{"formula": "KS3V", "sg": "P2_1/m", "xc": "r²SCAN+rVV10", "average Bader volume per K atom [Å³]": 20.6, "average Bader volume per V atom [Å³]": 9.2, "average Bader volume per S atom [Å³]": 30.0}
{"formula": "ordered PtIn0.5Ga0.5", "sg": "Pmmn", "xc": "r2SCAN meta-GGA", "DOS at EF with SOC [per eV per atom]": 0.28}